SrNi2S4 (strontium nickel sulfide) in P2_1/m
functional: r2SCAN shifted to the HSE06 gap
calculated energy difference ΔE (absorption onset minus band gap): 0.12 eV
photon energy at which the direct absorption coefficient reaches 10 μm⁻¹: 2.27 eV
direct optical absorption coefficient α at λ = 589 nm: 4.9 per μm
theoretical maximum power conversion efficiency of a 0.5 μm thick solar cell from direct absorption: 21.8 %